{"compound": "orthorhombic PtTiZr", "space_group": "Amm2, orthorhombic", "method": "r2SCAN meta-GGA", "electrons per atom (filled shells, Zr 4d)": 3.1, "band centre from the Fermi level (filled shells, Zr 4d) [eV]": -1.75, "electrons per atom (filled shells, Ti 3d)": 2.9, "band centre from the Fermi level (filled shells, Ti 3d) [eV]": -1.53, "electrons per atom (filled shells, Pt 5d)": 8.8, "band centre from the Fermi level (filled shells, Pt 5d) [eV]": -4.16}
{"compound": "Sc3GaAl2", "space_group": "P4/mmm", "method": "r2SCAN meta-GGA", "electrons per atom (filled shells, Sc 3d)": 2.0, "band centre from the Fermi level (filled shells, Sc 3d) [eV]": -1.95, "electrons per atom (filled shells, Ga 4s)": 1.2, "band centre from the Fermi level (filled shells, Ga 4s) [eV]": -6.87, "electrons per atom (filled shells, Ga 4p)": 2.4, "band centre from the Fermi level (filled shells, Ga 4p) [eV]": -2.77}
{"compound": "Cs2RbTlO3", "space_group": "C2/m", "method": "r2SCAN+rVV10", "electrons per atom (filled shells, Cs 5p)": 5.9, "band centre from the valence band top (filled shells, Cs 5p) [eV]": -7.64, "electrons per atom (filled shells, Rb 4p)": 5.9, "band centre from the valence band top (filled shells, Rb 4p) [eV]": -10.15, "electrons per atom (filled shells, Tl 6s)": 1.0, "band centre from the valence band top (filled shells, Tl 6s) [eV]": -4.58}
{"compound": "rhombohedral SnLa₈Sb₃Te₄", "space_group": "R3̄m, rhombohedral", "method": "r2SCAN+rVV10", "electrons per atom (filled shells, La 5d)": 2.1, "electrons per atom (filled shells, La 4f)": 0.2, "band centre from the Fermi level (filled shells, La 4f) [eV]": -1.98, "electrons per atom (filled shells, Sn 5s)": 1.3, "band centre from the Fermi level (filled shells, Sn 5s) [eV]": -6.92, "electrons per atom (filled shells, Sn 5p)": 3.0}
{"compound": "hexagonal AlZr₄C₂Se", "space_group": "P6̄m2, hexagonal", "method": "r2SCAN meta-GGA", "electrons per atom (filled shells, Zr 4d)": 2.9, "band centre from the Fermi level (filled shells, Zr 4d) [eV]": -2.79, "electrons per atom (filled shells, Al 3p)": 2.2, "band centre from the Fermi level (filled shells, Al 3p) [eV]": -1.81, "electrons per atom (filled shells, C 2p)": 3.3, "band centre from the Fermi level (filled shells, C 2p) [eV]": -3.25}
{"compound": "tetragonal AlAu₄Ag₃", "space_group": "P4/mmm, tetragonal", "method": "r2SCAN meta-GGA", "electrons per atom (filled shells, Ag 4d)": 9.9, "band centre from the Fermi level (filled shells, Ag 4d) [eV]": -4.60, "electrons per atom (filled shells, Au 5d)": 9.7, "band centre from the Fermi level (filled shells, Au 5d) [eV]": -4.84, "electrons per atom (filled shells, Al 3p)": 2.5, "band centre from the Fermi level (filled shells, Al 3p) [eV]": -5.17}
{"compound": "Sm₃Ga₅O₁₂ garnet", "method": "r2SCAN meta-GGA", "electrons per atom (filled shells, O 2p)": 4.9, "band centre from the valence band top (filled shells, O 2p) [eV]": -1.71}
{"compound": "Ta2NbRuPt2", "space_group": "Pmma", "method": "r2SCAN meta-GGA", "electrons per atom (filled shells, Ta 5d)": 3.9, "band centre from the Fermi level (filled shells, Ta 5d) [eV]": -2.78, "electrons per atom (filled shells, Nb 4d)": 4.2, "band centre from the Fermi level (filled shells, Nb 4d) [eV]": -2.43, "electrons per atom (filled shells, Ru 4d)": 7.3, "band centre from the Fermi level (filled shells, Ru 4d) [eV]": -2.63}